Relaxed structures from a DFT study of interstitial Mo in Ge4SeS3 (P-1)

They can include metastable forms and reference structures, such as a clean host or a free molecule. Learned potentials proposed many of the starting structures, and made any amorphous part.

A periodic cell (Ge32MoS24Se8, charge +4, atomic moments summing to 1.7 μB), relaxed in r2SCAN+rVV10 with forces of up to 0.13 eV/Å left:
65
Lattice="2.3529 -11.3034 -0.0003 -11.5463 -0.0593 -0.0006 -3.515 2.8268 -10.6645" pbc="T T T"
Ge -7.974 -1.781 -9.878
Ge -1.088 -7.333 -9.468
Ge -11.674 1.235 -9.494
Ge -10.274 -4.792 -9.391
Ge -5.497 1.11 -9.391
Ge -6.908 -7.408 -9.32
Ge -4.319 -4.719 -9.345
Ge -2.229 -1.632 -9.31
S -6.799 -5.089 -9.155
S -10.318 -2.292 -9.203
S -7.937 0.635 -9.181
S -9.247 -7.785 -9.078
S -3.424 -7.814 -9.053
S -4.467 -2.218 -9.148
S -13.899 0.686 -9.085
S -12.672 -4.995 -9.04
S -10.949 0.648 -7.335
Se -7.435 -2.175 -7.128
Se -6.32 -7.816 -6.96
S -9.724 -4.958 -7.023
S -3.931 -5.026 -6.964
Se -1.7 -2.079 -6.957
S -5.154 0.632 -7.013
Se -0.59 -7.719 -6.94
Ge -10.762 -1.718 -6.816
Ge -8.607 0.994 -6.813
Ge -3.766 -7.437 -6.672
Ge -7.323 -4.661 -6.743
Ge -1.552 -4.66 -6.66
Ge -4.959 -1.772 -6.734
Ge -9.669 -7.337 -6.561
Ge -2.82 1.083 -6.589
Ge -8.641 -1.242 -4.335
Ge -1.892 -6.734 -4.004
Ge -4.151 -9.613 -3.882
Ge -9.97 -9.453 -3.944
Ge -7.676 -6.629 -3.888
Ge -5.208 -3.91 -3.873
Ge -10.888 -3.778 -3.868
Ge -3.177 -1.108 -3.907
Se -10.897 -6.333 -3.762
S -1.771 -9.165 -3.679
S -7.593 -9.05 -3.662
Se -5.136 -6.444 -3.724
S -2.825 -3.489 -3.668
Se -12.215 -0.68 -3.739
S -8.511 -3.388 -3.356
Se -6.353 -0.864 -3.444
S -9.321 -0.592 -1.811
S -4.597 -9.201 -1.551
S 1.103 -9.09 -1.581
S -2.232 -6.329 -1.63
S 0.056 -3.459 -1.568
S -8.141 -6.426 -1.402
S -5.543 -3.62 -1.449
S -3.43 -0.546 -1.432
Ge -7.002 -9.493 -1.331
Ge -1.275 -9.412 -1.322
Ge -4.595 -6.79 -1.28
Ge 0.979 -6.714 -1.274
Ge -2.32 -3.909 -1.346
Mo -7.486 -2.15 -1.343
Ge -11.648 -1.111 -1.284
Ge -8.21 -4.433 -0.306
Ge -5.377 -0.977 -0.318

A periodic cell (Ge72MoS54Se18, charge +4, atomic moments summing to 1.7 μB), relaxed in r2SCAN+rVV10:
145
Lattice="6.8548 8.5378 -10.6638 6.9353 8.5062 10.6651 10.3842 -8.4173 -10.6642" pbc="T T T"
Se 17.804 0.833 -17.582
Ge 14.623 1.177 -17.395
Ge 14.238 -0.869 -14.627
Ge 16.498 1.971 -14.56
Ge 18.908 4.742 -14.512
Ge 13.226 4.824 -14.497
Se 14.41 -3.41 -14.449
Se 13.258 2.265 -14.383
S 16.584 -0.437 -14.295
S 21.285 5.124 -14.292
S 15.6 5.248 -14.004
S 11.481 -3.406 -12.295
S 13.716 -0.603 -12.268
S 10.319 2.237 -12.251
S 12.601 5.094 -12.211
S 15.978 2.173 -12.062
S 18.545 4.949 -12.124
Ge 11.331 -0.999 -12.033
Ge 10.193 4.664 -11.988
Mo 16.665 6.461 -11.979
Ge 13.57 1.771 -11.914
Ge 12.444 7.5 -11.932
Ge 15.949 4.164 -10.954
Ge 18.77 7.66 -10.964
Ge 19.757 3.977 -9.785
Ge 8.139 3.991 -9.465
Ge 16.003 7.024 -9.491
Ge 10.531 -7.273 -9.412
Ge 9.319 -1.682 -9.414
Ge 15.049 -1.705 -9.392
Ge 17.416 0.926 -9.379
Ge 11.69 1.048 -9.352
Ge 10.41 6.848 -9.402
Ge 22.242 6.907 -9.398
Ge 12.814 -4.508 -9.335
Ge 13.869 4.107 -9.33
S 17.369 3.454 -9.185
S 11.64 3.558 -9.157
S 19.764 6.429 -9.184
S 9.292 0.74 -9.081
S 8.049 6.412 -9.06
S 13.775 6.477 -9.085
S 10.31 9.252 -9.091
S 16.063 9.319 -9.099
S 21.949 9.295 -9.08
S 10.428 -4.874 -9.039
S 12.681 -2.094 -9.047
S 15.02 0.72 -9.045
S 16.753 6.406 -7.346
Se 20.147 3.668 -7.149
S 7.568 -4.965 -7.005
S 6.403 0.686 -7.036
S 12.176 0.706 -6.981
Se 8.655 3.583 -6.982
Se 14.424 3.601 -7
S 5.178 6.358 -7.037
S 10.971 6.38 -7.03
Se 13.162 9.3 -6.956
Se 19.004 9.256 -6.996
Se 9.785 -2.064 -6.874
Se 15.548 -2.023 -6.892
Ge 6.539 -1.719 -6.755
Ge 5.31 3.938 -6.758
Ge 16.907 4.029 -6.794
Ge 19.097 6.749 -6.798
Ge 9.943 -4.602 -6.676
Ge 12.313 -1.705 -6.681
Ge 14.546 1.021 -6.697
Ge 8.77 1.063 -6.729
Ge 11.141 3.985 -6.717
Ge 7.549 6.724 -6.681
Ge 9.929 9.632 -6.705
Ge 13.282 6.809 -6.591
Ge 15.628 9.718 -6.58
Ge 8.588 -1.117 -4.285
Ge 5.033 1.88 -3.981
Ge 16.585 1.933 -3.969
Ge 7.274 4.638 -3.991
Ge 18.839 4.688 -3.983
Ge 9.664 7.494 -4.008
Ge 15.406 7.598 -3.985
Ge 11.888 10.291 -3.996
Ge 14.297 13.237 -3.993
Ge 14.164 -1.038 -3.906
Ge 10.798 1.772 -3.86
Ge 13.008 4.654 -3.948
Ge 17.658 10.391 -3.939
Se 9.804 4.964 -3.78
Se 15.546 5.064 -3.833
Se 14.409 10.703 -3.786
Se 5.18 -0.653 -3.744
Se 16.66 -0.581 -3.682
S 7.407 2.249 -3.695
S 18.964 2.288 -3.703
S 12.035 7.881 -3.714
S 17.781 7.964 -3.725
Se 8.636 10.631 -3.72
S 16.676 13.583 -3.686
S 13.172 2.234 -3.644
Se 10.905 -0.775 -3.408
S 7.947 -0.521 -1.726
S 2.281 -0.634 -1.614
S 4.549 2.194 -1.62
S 10.296 2.22 -1.556
S 16.1 2.293 -1.615
S 6.87 5.036 -1.612
S 12.652 5.066 -1.595
S 9.181 7.797 -1.618
S 14.934 7.886 -1.627
S 11.515 10.673 -1.613
S 13.817 13.53 -1.615
S 13.861 -0.469 -1.429
Ge 2.161 1.795 -1.342
Ge 7.904 1.912 -1.336
Ge 13.734 1.976 -1.304
Ge 4.484 4.613 -1.294
Ge 10.265 4.662 -1.282
Ge 16.046 4.707 -1.336
Ge 6.79 7.428 -1.292
Ge 12.545 7.492 -1.341
Ge 9.155 10.199 -1.274
Ge 14.877 10.3 -1.279
Ge 11.46 13.089 -1.31
Ge 13.733 15.95 -1.225
Ge 5.801 1.188 1.193
Ge 10.459 6.794 1.205
Ge 11.536 1.179 1.33
Ge 8.145 3.98 1.274
Ge 14.069 3.951 1.289
Ge 12.825 9.6 1.28
S 11.605 3.486 1.517
S 5.773 3.584 1.602
S 8.073 6.389 1.577
S 13.88 6.366 1.552
S 10.432 9.193 1.584
S 12.721 12.034 1.55
S 8.711 3.546 3.645
S 7.536 9.198 3.65
S 2.935 3.498 3.692
Se 10.969 6.371 3.692
Ge 9.916 9.593 3.935
Ge 5.3 3.865 3.989
Ge 11.078 3.864 3.961
Ge 7.686 6.78 3.966
Ge 9.621 7.452 6.686

A periodic cell (Ge32MoS24Se8, charge +4, atomic moments summing to 1.7 μB), relaxed in r2SCAN+rVV10 with forces of up to 0.10 eV/Å left:
65
Lattice="2.3529 -11.3034 -0.0003 -11.5463 -0.0593 -0.0006 -3.515 2.8268 -10.6645" pbc="T T T"
Ge -6.792 -7.649 -9.395
Ge -12.557 -7.536 -9.44
Ge -10.424 -4.442 -9.352
Ge -8.253 -1.674 -9.374
Ge -2.279 -1.711 -9.439
Ge -11.543 0.992 -9.365
Ge -5.655 0.962 -9.356
Ge -4.292 -4.653 -9.342
S -6.715 -5.178 -9.182
S -10.61 -2.073 -9.164
S -9.197 -7.867 -9.122
S -3.393 -7.914 -9.119
S -12.645 -5.04 -9.147
S -4.632 -2.257 -9.082
S -13.944 0.639 -9.095
S -8.135 0.615 -9.13
S -9.802 -4.995 -7.188
Se -7.6 -2.163 -7.084
S -3.917 -5.1 -6.993
S -5.209 0.594 -6.995
S -11.054 0.75 -6.96
Se -6.278 -7.813 -6.905
Se -0.562 -7.771 -6.936
Se -1.89 -2.121 -6.923
Ge -9.596 -7.451 -6.787
Ge -3.728 -7.515 -6.757
Ge -7.469 -4.646 -6.814
Ge -1.56 -4.629 -6.699
Ge -5.053 -1.807 -6.739
Ge -8.652 0.958 -6.678
Ge -2.817 0.986 -6.703
Ge -11.11 -1.534 -6.173
Ge -3.998 -9.565 -4.007
Ge -9.88 -9.448 -3.994
Ge -1.869 -6.866 -3.989
Ge -7.554 -6.802 -4.038
Ge -5.297 -3.985 -4.001
Ge -11.226 -3.886 -3.987
Ge -3.184 -1.144 -3.98
Ge -8.896 -1.016 -3.959
S -8.839 -3.447 -3.829
Se -12.183 -0.715 -3.796
S -7.478 -9.158 -3.65
S -1.633 -9.25 -3.702
Se -10.943 -6.378 -3.708
Se -6.362 -0.801 -3.729
S -2.976 -3.558 -3.637
Se -5.198 -6.385 -3.159
S -8.167 -6.194 -1.703
S -5.979 -3.511 -1.667
S 1.216 -9.169 -1.604
S -0.09 -3.481 -1.605
S -9.273 -0.671 -1.578
S -3.455 -0.724 -1.596
S -4.424 -9.404 -1.521
S -2.082 -6.454 -1.513
Ge -8.477 -3.715 -1.497
Ge -6.952 -9.556 -1.29
Ge -1.156 -9.612 -1.325
Ge -2.459 -3.964 -1.278
Ge 1.015 -6.792 -1.161
Ge -11.641 -1.123 -1.247
Ge -5.819 -1.012 -1.192
Mo -5.976 -5.756 -0.669
Ge -4.017 -7.32 -0.631

A periodic cell (Ge32MoS24Se8, charge +4, atomic moments summing to 1.7 μB), relaxed in r2SCAN+rVV10:
65
Lattice="2.3529 -11.3034 -0.0003 -11.5463 -0.0593 -0.0006 -3.515 2.8268 -10.6645" pbc="T T T"
Ge -7.976 -1.81 -9.453
Ge -6.878 -7.36 -9.441
Ge -1.313 -7.261 -9.39
Ge -10.267 -4.682 -9.37
Ge -4.595 -4.6 -9.364
Ge -2.203 -1.935 -9.403
Ge -11.252 1.007 -9.351
Ge -5.84 1.278 -9.37
S -3.671 -7.658 -9.188
S -13.676 0.478 -9.196
S -8.062 0.682 -9.158
S -9.236 -7.903 -9.092
S -12.743 -5.03 -9.14
S -6.998 -4.95 -9.105
S -10.357 -2.254 -9.132
S -4.608 -2.151 -9.133
S -5.216 0.726 -7.205
Se -0.664 -7.748 -7.097
S -9.817 -5.048 -7.008
S -4.112 -4.834 -6.96
Se -7.521 -2.112 -6.951
S -10.875 0.559 -7.003
Se -6.495 -7.765 -6.926
Se -1.69 -2.094 -6.914
Ge -9.664 -7.449 -6.75
Ge -10.687 -1.857 -6.771
Ge -5.008 -1.728 -6.803
Ge -2.883 1.072 -6.832
Ge -7.424 -4.657 -6.714
Ge -1.713 -4.628 -6.683
Ge -8.518 1.032 -6.709
Ge -4.176 -7.113 -6.141
Ge -2.965 -1.086 -4.062
Ge -9.893 -9.636 -4.025
Ge -4.28 -9.473 -3.996
Ge -7.797 -6.798 -3.989
Ge -1.957 -6.605 -3.967
Ge -10.958 -3.912 -4.021
Ge -5.301 -3.729 -4
Ge -8.823 -1.209 -4.016
S -1.896 -9.032 -3.836
Se -5.254 -6.298 -3.796
Se -10.971 -6.45 -3.738
S -8.59 -3.595 -3.719
S -2.895 -3.443 -3.665
Se -6.351 -0.663 -3.726
S -7.576 -9.21 -3.646
Se -12.154 -0.734 -3.178
S 0.967 -9.1 -1.688
S -3.578 -0.479 -1.722
S -4.686 -9.131 -1.614
S -8.065 -6.373 -1.606
S -2.334 -6.255 -1.588
S -5.747 -3.51 -1.613
Ge -1.528 -9.308 -1.504
S 0.162 -3.69 -1.534
S -9.036 -0.8 -1.534
Ge -7.056 -9.62 -1.288
Ge -8.121 -3.958 -1.341
Ge -2.368 -3.835 -1.305
Ge -10.427 -6.663 -1.2
Ge -4.695 -6.718 -1.243
Ge -5.948 -1.133 -1.178
Mo -1.387 -0.04 -0.687
Ge -10.973 -1.664 -0.649

A periodic cell (Ge32MoS24Se8, charge +2), relaxed in r2SCAN+rVV10 with forces of up to 0.11 eV/Å left:
65
Lattice="2.3529 -11.3034 -0.0003 -11.5463 -0.0593 -0.0006 -3.515 2.8268 -10.6645" pbc="T T T"
Ge -4.805 -4.811 -10.049
Ge -2.485 -1.38 -9.875
Ge -1.109 -7.459 -9.492
Ge -6.813 -7.589 -9.395
Ge -10.26 -4.604 -9.445
Ge -8.088 -1.722 -9.419
Ge -11.416 0.957 -9.314
Ge -5.753 1.151 -9.306
S -6.909 -5.138 -9.211
S -4.73 -1.928 -9.167
S -9.173 -7.94 -9.087
S -3.48 -7.717 -9.063
S -12.626 -5.122 -9.107
S -10.454 -2.224 -9.101
S -13.842 0.713 -9.05
S -8.141 0.688 -9.031
Mo -2.92 -3.742 -8.846
S -9.645 -5.064 -7.103
Se -0.547 -7.706 -6.964
Se -7.574 -2.137 -6.956
S -10.969 0.538 -6.959
Se -6.324 -7.785 -6.889
S -3.87 -4.801 -6.941
Se -1.858 -2.251 -6.938
S -5.261 0.815 -6.948
Ge -7.288 -4.656 -6.762
Ge -9.56 -7.456 -6.736
Ge -3.821 -7.292 -6.704
Ge -10.852 -1.9 -6.733
Ge -5.086 -1.582 -6.72
Ge -8.589 0.959 -6.639
Ge -2.857 1.073 -6.627
Ge -1.958 -4.34 -5.565
Ge -9.876 -9.618 -3.997
Ge -4.132 -9.502 -3.994
Ge -7.625 -6.808 -3.969
Ge -1.804 -6.807 -3.959
Ge -10.986 -3.996 -3.976
Ge -8.877 -1.165 -3.966
Ge -5.399 -3.854 -3.918
Ge -3.116 -1.048 -3.887
Se -10.87 -6.48 -3.824
Se -6.359 -0.725 -3.756
S -7.516 -9.214 -3.665
Se -5.113 -6.36 -3.699
S -8.642 -3.588 -3.67
Se -12.127 -0.842 -3.715
S -1.713 -9.198 -3.644
S -3.004 -3.464 -3.5
S -4.59 -9.203 -1.623
S 1.184 -9.182 -1.59
S -8.004 -6.388 -1.585
S -5.809 -3.507 -1.554
S -9.234 -0.738 -1.597
S -2.211 -6.389 -1.455
S 0.072 -3.565 -1.504
S -3.499 -0.666 -1.499
Ge -6.978 -9.616 -1.31
Ge -1.157 -9.589 -1.342
Ge -10.373 -6.814 -1.29
Ge -8.175 -3.967 -1.307
Ge -4.692 -6.819 -1.197
Ge -11.6 -1.125 -1.221
Ge -5.923 -1.082 -1.241
Ge -2.27 -4.006 -0.934

A periodic cell (Ge32MoS24Se8, charge +2), relaxed in r2SCAN+rVV10 with forces of up to 0.14 eV/Å left:
65
Lattice="2.3529 -11.3034 -0.0003 -11.5463 -0.0593 -0.0006 -3.515 2.8268 -10.6645" pbc="T T T"
Mo -11.313 -8.486 -10.152
Ge -1.658 -6.918 -10.081
Ge -6.816 -7.414 -9.492
Ge -2.253 -1.772 -9.468
Ge -10.391 -4.693 -9.435
Ge -4.596 -4.544 -9.366
Ge -7.99 -1.807 -9.408
Ge -5.643 1.147 -9.424
S -3.675 -7.685 -9.18
S -12.898 -4.83 -9.177
Ge -11.172 0.782 -9.161
S -6.974 -5.003 -9.096
S -10.377 -2.262 -9.095
S -4.643 -2.123 -9.102
S -8.022 0.626 -9.075
S -9.142 -8.078 -8.965
S -13.635 0.603 -8.966
Se -0.528 -7.816 -7.557
S -9.832 -5.097 -7.077
S -5.11 0.716 -7.071
Se -6.366 -7.842 -6.958
S -4.119 -4.911 -6.994
Se -7.505 -2.175 -6.907
Se -1.732 -2.067 -6.936
S -10.773 0.495 -6.833
Ge -9.745 -7.461 -6.651
Ge -3.884 -7.301 -6.74
Ge -7.45 -4.736 -6.725
Ge -1.736 -4.613 -6.74
Ge -10.728 -1.938 -6.709
Ge -4.97 -1.699 -6.734
Ge -8.391 0.952 -6.693
Ge -2.777 1.124 -6.651
Ge -8.704 -1.261 -4.112
Ge -4.185 -9.53 -3.987
Ge -11.036 -3.877 -3.987
Ge -5.314 -3.847 -3.965
Ge -9.829 -9.605 -3.875
Ge -7.7 -6.806 -3.878
Ge -2.018 -6.655 -3.925
Ge -3.048 -1.062 -3.924
Se -11.016 -6.405 -3.781
Se -6.23 -0.744 -3.77
S -1.831 -9.07 -3.688
Se -5.19 -6.391 -3.73
S -8.635 -3.643 -3.696
S -2.922 -3.466 -3.661
Se -12.041 -0.781 -3.572
S -7.49 -9.248 -3.478
S -4.646 -9.182 -1.553
S -8.112 -6.381 -1.55
S -2.354 -6.265 -1.556
S -5.756 -3.538 -1.584
S 0.005 -3.484 -1.551
S -8.908 -0.935 -1.612
S -3.453 -0.602 -1.585
S 0.958 -8.976 -1.527
Ge -6.885 -9.832 -1.289
Ge -1.44 -9.506 -1.327
Ge -10.522 -6.587 -1.272
Ge -8.149 -3.924 -1.29
Ge -2.452 -3.838 -1.299
Ge -4.738 -6.719 -1.221
Ge -11.398 -1.226 -1.232
Ge -5.834 -1.116 -1.238

A periodic cell (Ge32MoS24Se8), relaxed in r2SCAN+rVV10 with forces of up to 0.20 eV/Å left:
65
Lattice="2.3529 -11.3034 -0.0003 -11.5463 -0.0593 -0.0006 -3.515 2.8268 -10.6645" pbc="T T T"
Ge -1.225 -7.323 -9.465
Ge -11.408 0.988 -9.456
Ge -6.896 -7.39 -9.378
Ge -8.037 -1.763 -9.367
Ge -2.273 -1.706 -9.366
Ge -5.659 1.062 -9.356
Ge -10.238 -4.709 -9.325
Ge -4.485 -4.598 -9.288
S -9.301 -7.908 -9.159
S -3.631 -7.807 -9.142
S -12.672 -4.951 -9.133
S -10.417 -2.301 -9.058
S -4.648 -2.17 -9.062
S -13.807 0.692 -9.141
S -8.027 0.679 -9.06
S -6.899 -4.966 -9.042
S -10.81 0.487 -7.102
S -9.685 -5.22 -6.969
S -4.992 0.64 -7.016
Se -1.259 -7.267 -6.855
S -3.933 -5.001 -6.936
Se -7.559 -2.11 -6.893
Se -6.858 -7.756 -6.83
Ge -9.495 -7.689 -6.78
Se -1.889 -1.728 -6.824
Ge -2.533 0.92 -6.798
Ge -3.819 -7.438 -6.746
Ge -7.366 -4.659 -6.67
Ge -1.524 -4.702 -6.718
Ge -10.846 -1.848 -6.716
Ge -5.013 -1.745 -6.7
Ge -8.557 1.04 -6.702
Mo 0.299 -8.51 -5.303
Ge -4.011 -9.493 -4.037
Ge -11.072 -3.921 -3.995
Ge -5.3 -3.851 -3.968
Ge -8.803 -1.14 -3.964
Ge -9.681 -9.71 -3.876
Ge -7.68 -6.803 -3.901
Ge -3.018 -1.054 -3.945
Ge -1.956 -6.641 -3.818
Se -6.278 -0.721 -3.76
S -1.578 -9.02 -3.661
Se -10.987 -6.495 -3.674
Se -5.182 -6.382 -3.696
S -8.689 -3.558 -3.669
Se -11.988 -0.871 -3.709
S -7.393 -9.244 -3.621
S -2.929 -3.465 -3.638
S -4.479 -9.182 -1.605
S -0.005 -3.562 -1.594
S -5.79 -3.504 -1.584
S -9.149 -0.759 -1.577
S -3.41 -0.646 -1.584
S 1.292 -9.216 -1.477
S -8.049 -6.374 -1.545
S -2.354 -6.255 -1.463
Ge -6.874 -9.636 -1.264
Ge -1.105 -9.541 -1.257
Ge -8.176 -3.937 -1.3
Ge -2.417 -3.845 -1.27
Ge -5.807 -1.078 -1.261
Ge -10.392 -6.877 -1.155
Ge -4.705 -6.772 -1.192
Ge -11.539 -1.208 -1.211

A periodic cell (Ge72MoS54Se18), relaxed in r2SCAN+rVV10:
145
Lattice="6.8548 8.5378 -10.6638 6.9353 8.5062 10.6651 10.3842 -8.4173 -10.6642" pbc="T T T"
Se 17.715 0.789 -17.57
Ge 14.408 1.069 -17.496
Mo 12.918 0.043 -15.923
Ge 13.07 4.708 -14.695
Ge 16.445 1.794 -14.596
Ge 18.813 4.776 -14.616
Ge 14.443 -1.094 -14.428
Se 18.947 2.238 -14.402
Se 13.161 2.14 -14.324
S 15.441 5.068 -14.35
S 21.189 5.142 -14.324
S 12.584 4.995 -12.303
S 18.326 5.11 -12.25
S 11.522 -3.411 -12.243
S 16.078 2.229 -12.23
S 10.235 2.282 -12.171
S 13.848 -0.666 -12.106
Ge 10.182 4.691 -11.956
Ge 15.943 4.675 -11.979
Ge 11.461 -1.011 -11.917
Ge 12.542 7.41 -11.914
Ge 18.257 7.544 -11.933
Ge 13.75 1.737 -11.797
Ge 10.492 -7.337 -9.392
Ge 9.316 -1.708 -9.388
Ge 15.095 -1.674 -9.371
Ge 8.149 3.95 -9.428
Ge 13.913 4 -9.391
Ge 19.672 4.008 -9.405
Ge 10.441 6.812 -9.386
Ge 16.2 6.842 -9.4
Ge 22.042 6.807 -9.367
Ge 12.827 -4.529 -9.334
Ge 11.638 1.125 -9.337
Ge 17.428 1.14 -9.342
S 15.958 9.255 -9.161
S 10.431 -4.932 -9.076
S 9.251 0.709 -9.064
S 11.538 3.555 -9.074
S 17.306 3.569 -9.089
S 8.079 6.367 -9.1
S 13.845 6.411 -9.054
S 19.637 6.479 -9.065
S 10.209 9.222 -9.099
S 21.858 9.228 -9.065
S 12.707 -2.107 -9.048
S 15.036 0.752 -9.035
S 7.582 -5.083 -7.023
S 6.388 0.707 -7.025
S 12.161 0.709 -6.983
S 5.295 6.263 -7.035
S 10.961 6.363 -7.018
S 16.855 6.384 -7.03
Se 13.028 9.299 -6.952
Se 18.37 9.802 -6.957
Se 9.777 -2.115 -6.911
Se 8.616 3.569 -6.936
Se 14.403 3.613 -6.918
Se 20.144 3.74 -6.916
Ge 19.198 6.856 -6.816
Ge 9.944 -4.656 -6.708
Ge 6.427 -1.677 -6.713
Ge 12.293 -1.702 -6.685
Ge 8.752 1.039 -6.706
Ge 14.53 1.081 -6.667
Ge 5.371 3.9 -6.742
Ge 11.126 3.971 -6.717
Ge 16.928 3.98 -6.725
Ge 7.62 6.669 -6.731
Ge 13.299 6.814 -6.687
Ge 9.906 9.596 -6.712
Ge 15.721 9.629 -6.732
Ge 15.525 7.584 -4.078
Ge 8.441 -1.053 -3.979
Ge 5.055 1.816 -3.959
Ge 10.809 1.899 -3.978
Ge 16.589 1.939 -3.957
Ge 13.085 4.67 -3.987
Ge 9.668 7.53 -3.968
Ge 11.862 10.305 -3.973
Ge 14.217 13.228 -3.983
Ge 14.205 -0.986 -3.945
Ge 7.307 4.597 -3.935
Ge 18.885 4.706 -3.945
Ge 17.605 10.401 -3.877
Se 10.951 -0.636 -3.757
Se 15.615 5.054 -3.77
Se 5.193 -0.717 -3.737
Se 16.717 -0.594 -3.729
S 7.425 2.187 -3.67
S 13.187 2.256 -3.692
S 18.969 2.297 -3.663
Se 4.117 4.872 -3.655
Se 9.822 5.005 -3.742
S 12.04 7.9 -3.685
S 17.943 8.031 -3.676
Se 14.359 10.705 -3.74
S 16.587 13.583 -3.661
S 6.335 7.793 -3.588
S 15.008 7.896 -1.684
S 8.054 -0.664 -1.605
S 2.259 -0.648 -1.604
S 13.788 -0.564 -1.578
S 4.567 2.092 -1.572
S 10.325 2.21 -1.597
S 16.082 2.257 -1.593
S 12.695 5.061 -1.615
S 9.209 7.858 -1.581
S 11.443 10.721 -1.608
S 13.73 13.538 -1.61
S 6.952 4.959 -1.547
Ge 2.16 1.765 -1.308
Ge 7.933 1.772 -1.302
Ge 13.681 1.868 -1.333
Ge 16.056 4.681 -1.27
Ge 12.621 7.479 -1.338
Ge 9.079 10.274 -1.253
Ge 14.821 10.29 -1.252
Ge 11.342 13.142 -1.315
Ge 13.675 15.953 -1.256
Ge 4.581 4.49 -1.151
Ge 10.302 4.635 -1.243
Ge 6.858 7.381 -1.213
Ge 11.501 1.255 1.187
Ge 10.452 6.892 1.242
Ge 5.779 1.104 1.259
Ge 8.225 3.911 1.347
Ge 13.932 3.977 1.264
Ge 12.778 9.624 1.265
S 11.529 3.72 1.512
S 5.808 3.533 1.59
S 8.081 6.356 1.57
S 13.874 6.375 1.594
S 10.368 9.349 1.559
S 12.705 12.026 1.556
S 2.943 3.469 3.681
S 8.711 3.529 3.697
Se 10.864 6.585 3.696
S 7.568 9.16 3.678
Se 5.185 6.363 3.772
Ge 7.712 6.75 3.944
Ge 9.937 9.551 3.949
Ge 5.323 3.825 3.967
Ge 11.114 3.888 3.953
Ge 9.613 7.436 6.694

A periodic cell (Ge72MoS54Se18), relaxed in r2SCAN+rVV10:
145
Lattice="6.8548 8.5378 -10.6638 6.9353 8.5062 10.6651 10.3842 -8.4173 -10.6642" pbc="T T T"
Se 17.763 0.763 -17.645
Ge 14.36 1.272 -17.519
Mo 15.814 0.035 -15.996
Ge 18.808 4.808 -14.616
Ge 13.017 4.852 -14.59
Ge 14.003 -0.743 -14.539
Ge 16.443 1.749 -14.482
Se 14.275 -3.314 -14.374
Se 18.898 2.273 -14.373
Se 13.18 2.382 -14.352
S 15.421 5.116 -14.342
S 21.191 5.127 -14.344
S 10.336 2.184 -12.269
S 16.049 2.321 -12.283
S 18.333 5.131 -12.254
S 11.435 -3.44 -12.247
S 13.898 -0.528 -12.187
S 12.558 5.106 -12.224
Ge 11.471 -1.001 -12.034
Ge 10.187 4.616 -11.985
Ge 15.943 4.782 -11.999
Ge 13.68 1.882 -11.869
Ge 12.514 7.506 -11.874
Ge 18.281 7.546 -11.929
Ge 10.393 -7.295 -9.499
Ge 12.788 -4.532 -9.355
Ge 9.313 -1.699 -9.397
Ge 15.106 -1.672 -9.405
Ge 11.641 1.128 -9.366
Ge 8.125 3.941 -9.438
Ge 13.902 3.996 -9.42
Ge 19.7 4.033 -9.416
Ge 10.487 6.793 -9.398
Ge 16.235 6.84 -9.38
Ge 21.993 6.922 -9.385
Ge 17.444 1.154 -9.346
S 8.119 6.349 -9.168
S 21.822 9.327 -9.18
S 10.377 -4.913 -9.071
S 12.709 -2.104 -9.094
S 9.258 0.717 -9.06
S 15.048 0.756 -9.079
S 11.528 3.547 -9.083
S 17.32 3.583 -9.092
S 13.852 6.421 -9.079
S 19.629 6.473 -9.118
S 10.287 9.205 -9.055
S 16.048 9.262 -9.11
S 7.47 -4.923 -7.042
S 6.374 0.728 -6.992
S 12.164 0.704 -7.016
S 10.997 6.358 -7.032
S 16.772 6.422 -7.027
S 5.287 6.476 -6.967
Se 18.872 9.349 -7.02
Se 9.777 -2.103 -6.914
Se 15.557 -2.039 -6.913
Se 8.612 3.575 -6.946
Se 14.385 3.61 -6.944
Se 20.148 3.684 -6.909
Se 13.158 9.266 -6.939
Ge 7.672 6.69 -6.785
Ge 19.135 6.803 -6.758
Ge 9.873 -4.641 -6.698
Ge 6.508 -1.672 -6.703
Ge 12.298 -1.702 -6.727
Ge 8.755 1.058 -6.691
Ge 14.535 1.077 -6.716
Ge 11.117 3.962 -6.708
Ge 16.898 4.017 -6.727
Ge 13.348 6.736 -6.734
Ge 9.926 9.616 -6.655
Ge 15.678 9.664 -6.719
Ge 5.332 4.013 -6.6
Ge 14.206 -0.996 -3.975
Ge 5.122 1.858 -3.967
Ge 10.765 1.904 -3.963
Ge 16.571 1.936 -3.988
Ge 12.962 4.636 -3.956
Ge 9.358 7.554 -3.963
Ge 11.981 10.157 -3.995
Ge 17.738 10.208 -3.98
Ge 14.226 13.254 -3.967
Ge 8.417 -0.994 -3.938
Ge 7.181 4.672 -3.935
Ge 18.76 4.66 -3.946
Ge 14.939 7.675 -3.931
Se 9.707 5.026 -3.774
Se 15.426 5.167 -3.769
S 6.946 7.255 -3.783
S 18.438 7.843 -3.788
Se 5.163 -0.656 -3.709
Se 10.926 -0.615 -3.747
Se 16.707 -0.583 -3.742
S 13.151 2.234 -3.697
S 18.946 2.25 -3.682
S 12.437 7.781 -3.679
Se 14.418 10.751 -3.725
S 16.606 13.576 -3.67
S 7.469 2.071 -3.64
S 2.258 -0.664 -1.593
S 8.056 -0.7 -1.556
S 13.805 -0.583 -1.612
S 4.518 2.203 -1.607
S 10.296 2.232 -1.587
S 16.054 2.302 -1.633
S 12.608 5.032 -1.57
S 11.478 10.68 -1.628
S 13.724 13.549 -1.605
S 6.862 4.889 -1.516
S 9.315 7.831 -1.54
S 15.084 7.893 -1.531
Ge 13.672 1.854 -1.353
Ge 6.883 7.337 -1.357
Ge 2.136 1.767 -1.339
Ge 7.901 1.757 -1.328
Ge 10.2 4.657 -1.287
Ge 15.972 4.723 -1.288
Ge 12.645 7.461 -1.276
Ge 11.346 13.106 -1.341
Ge 13.669 15.958 -1.253
Ge 4.451 4.595 -1.236
Ge 9.137 10.24 -1.216
Ge 14.919 10.299 -1.21
Ge 11.531 1.226 1.136
Ge 5.797 1.143 1.229
Ge 13.9 4.022 1.243
Ge 8.168 3.941 1.294
Ge 10.467 6.817 1.257
Ge 12.781 9.693 1.319
S 5.766 3.549 1.611
S 11.51 3.632 1.566
S 8.084 6.374 1.576
S 13.851 6.431 1.579
S 10.403 9.248 1.606
S 12.677 12.108 1.651
S 2.909 3.484 3.676
S 8.679 3.535 3.659
S 7.549 9.181 3.677
Se 10.934 6.44 3.75
Ge 5.287 3.845 3.978
Ge 11.049 3.901 3.952
Ge 7.688 6.772 3.955
Ge 9.922 9.562 3.98
Ge 9.609 7.449 6.71
